{"formula": "SrFeCr2O8", "sg": "P-3, no. 147", "case": "point defect N_O (1-fold site), site fraction 1/24", "xc": "r²SCAN+rVV10", "N(E) within ~0.4 eV of EF [states/eV per atom]": 0.184, "near-EF spin polarization [%]": -98.46, "net spin magnetisation per cell [μ_B]": 13, "highest spin moment of any atom [μ_B]": 3.777}